DFT results

Calculations on the cyclo[CH<sub>2</sub>CH<sub>2</sub>CH<sub>2</sub>CHCH] ring adsorbed on Si-terminated IrSi(011) (b < a < c setting) with optB88-vdW//rev-vdW-DF2 (remark: the same calculation in rev-vdW-DF2 missed its lab check on binding energies) yield a harmonic free energy of adsorption at 10 Pa (200 °C) of 0.15 eV, a harmonic free energy of adsorption at 10 Pa (300 °C) of 0.44 eV and a harmonic free energy of adsorption at 10 Pa (400 °C) of 0.72 eV.

With rev-vdW-DF2, we obtain for TiF<sub>3</sub> on Si-terminated C54-TiSi<sub>2</sub>(111) (remark: this method missed its lab check on binding energies) a harmonic free energy of adsorption at 10 Pa (200 °C) of -0.51 eV, a harmonic free energy of adsorption at 10 Pa (300 °C) of -0.26 eV and a harmonic free energy of adsorption at 10 Pa (400 °C) of -0.02 eV.

Calculations on adsorbed BHF<sub>2</sub> on W(110) with rev-vdW-DF2 (remark: this method missed its lab check on binding energies) yield a harmonic free energy of adsorption at 10 Pa (200 °C) of 0.01 eV, a harmonic free energy of adsorption at 10 Pa (300 °C) of 0.26 eV and a harmonic free energy of adsorption at 10 Pa (400 °C) of 0.51 eV.

With rev-vdW-DF2, we obtain for Al(CH<sub>3</sub>)F<sub>2</sub> on Al-terminated Al<sub>3</sub>Ta(110) (remark: this method missed its lab check on binding energies) a harmonic free energy of adsorption at 10 Pa (200 °C) of -0.77 eV, a harmonic free energy of adsorption at 10 Pa (300 °C) of -0.50 eV and a harmonic free energy of adsorption at 10 Pa (400 °C) of -0.24 eV.

Calculations on CpH adsorbed on Ni/Si-terminated NiSi(010) (axes b < a < c) with optB88-vdW//rev-vdW-DF2 (remark: the same calculation in rev-vdW-DF2 missed its lab check on binding energies) yield a harmonic free energy of adsorption at 10 Pa (200 °C) of -0.78 eV, a harmonic free energy of adsorption at 10 Pa (300 °C) of -0.48 eV and a harmonic free energy of adsorption at 10 Pa (400 °C) of -0.19 eV.

With optB88-vdW//rev-vdW-DF2, we obtain for MoO2F2 adsorbed on Mo(110) (remark: the same calculation in rev-vdW-DF2 missed its lab check on binding energies) a harmonic free energy of adsorption at 10 Pa (200 °C) of -2.71 eV, a harmonic free energy of adsorption at 10 Pa (300 °C) of -2.43 eV and a harmonic free energy of adsorption at 10 Pa (400 °C) of -2.16 eV.

With r2SCAN+rVV10//rev-vdW-DF2, we obtain for c-CH<sub>2</sub>CH<sub>2</sub>CH<sub>2</sub>CH<sub>2</sub>CH<sub>2</sub>/Ru(0001) (remark: the same calculation in rev-vdW-DF2 missed its lab check on binding energies) a harmonic free energy of adsorption at 10 Pa (200 °C) of 0.35 eV, a harmonic free energy of adsorption at 10 Pa (300 °C) of 0.60 eV and a harmonic free energy of adsorption at 10 Pa (400 °C) of 0.84 eV.

With optB88-vdW//rev-vdW-DF2, we obtain for AlBr on the Al/Sc-terminated (111) surface of Al<sub>3</sub>Sc (remark: the same calculation in rev-vdW-DF2 missed its lab check on binding energies) a harmonic free energy of adsorption at 10 Pa (200 °C) of -0.78 eV, a harmonic free energy of adsorption at 10 Pa (300 °C) of -0.54 eV and a harmonic free energy of adsorption at 10 Pa (400 °C) of -0.30 eV.

Calculations on HI bound to the Si-terminated (210) face of HfSi (unit cell with b < c < a) with r2SCAN+rVV10//rev-vdW-DF2 (remark: the same calculation in rev-vdW-DF2 missed its lab check on binding energies) yield a harmonic free energy of adsorption at 10 Pa (200 °C) of 0.31 eV, a harmonic free energy of adsorption at 10 Pa (300 °C) of 0.53 eV and a harmonic free energy of adsorption at 10 Pa (400 °C) of 0.75 eV.

Calculations on H<sub>2</sub>O on Si-terminated TaSi<sub>2</sub>(10-12) with r2SCAN+rVV10//rev-vdW-DF2 (remark: the same calculation in rev-vdW-DF2 missed its lab check on binding energies) yield a harmonic free energy of adsorption at 10 Pa (200 °C) of 0.55 eV, a harmonic free energy of adsorption at 10 Pa (300 °C) of 0.77 eV and a harmonic free energy of adsorption at 10 Pa (400 °C) of 0.97 eV.

With rev-vdW-DF2, we obtain for CO<sub>2</sub> on tetragonal WSi<sub>2</sub>(112) with Si termination (remark: this method missed its lab check on binding energies) a harmonic free energy of adsorption at 10 Pa (200 °C) of 0.22 eV, a harmonic free energy of adsorption at 10 Pa (300 °C) of 0.47 eV and a harmonic free energy of adsorption at 10 Pa (400 °C) of 0.72 eV.

Calculations on the Al(N(CH<sub>3</sub>)<sub>2</sub>)2Cl adsorbate on the (110) face of RhAl terminated by aluminum and rhodium with optB88-vdW//rev-vdW-DF2 (remark: the same calculation in rev-vdW-DF2 missed its lab check on binding energies) yield a harmonic free energy of adsorption at 10 Pa (200 °C) of -1.34 eV, a harmonic free energy of adsorption at 10 Pa (300 °C) of -1.02 eV and a harmonic free energy of adsorption at 10 Pa (400 °C) of -0.71 eV.

Calculations on the H<sub>2</sub> adsorbate on a Mo/Si-terminated (110) slab of tetragonal MoSi<sub>2</sub> with rev-vdW-DF2 (remark: this method missed its lab check on binding energies) yield a harmonic free energy of adsorption at 10 Pa (200 °C) of 0.36 eV, a harmonic free energy of adsorption at 10 Pa (300 °C) of 0.56 eV and a harmonic free energy of adsorption at 10 Pa (400 °C) of 0.75 eV.

Calculations on Al(N(CH3)2)2(acac) adsorbed on Al-terminated RuAl(100) (acac: acetylacetonate) with r2SCAN+rVV10//rev-vdW-DF2 (remark: the same calculation in rev-vdW-DF2 missed its lab check on binding energies) yield a harmonic free energy of adsorption at 10 Pa (200 °C) of -1.72 eV, a harmonic free energy of adsorption at 10 Pa (300 °C) of -1.35 eV and a harmonic free energy of adsorption at 10 Pa (400 °C) of -1.00 eV.

With r2SCAN+rVV10//rev-vdW-DF2, we obtain for cyclo[C(CCH2)CHCHCHCH] adsorbed on Ni-terminated δ-Ni2Si(100) (axes b < a < c) (remark: the same calculation in rev-vdW-DF2 missed its lab check on binding energies) a harmonic free energy of adsorption at 10 Pa (200 °C) of -1.86 eV, a harmonic free energy of adsorption at 10 Pa (300 °C) of -1.56 eV and a harmonic free energy of adsorption at 10 Pa (400 °C) of -1.26 eV.

With rev-vdW-DF2, we obtain for adsorbed SiHF<sub>3</sub> on Ir(211) (remark: this method missed its lab check on binding energies) a harmonic free energy of adsorption at 10 Pa (200 °C) of 0.83 eV, a harmonic free energy of adsorption at 10 Pa (300 °C) of 1.04 eV and a harmonic free energy of adsorption at 10 Pa (400 °C) of 1.25 eV.